DFT results

(100)-oriented BaCa surface (P4/nmm), film 14.0 angstroms in thickness
functional: PET-OMat-S (machine-learned potential)
surface energy: 0.3 J m⁻²

CaYAgAl (F-43m), (110) surface, 7.7 Å film
functional: PET-OMat-S (machine-learned potential)
surface energy: 0.8 J m⁻²

(112̄0)-oriented Ca₂LaZn₂Ga₂ surface (R3̄m), film 8.8 angstroms in thickness
functional: MACE-MPA-0 (machine-learned potential)
surface energy: 0.8 J m⁻²

(010)-oriented In₃Ga₂PAs₄ surface (Cm), film 4.2 angstroms in thickness
functional: r2SCAN
surface energy: 0.5 J m⁻²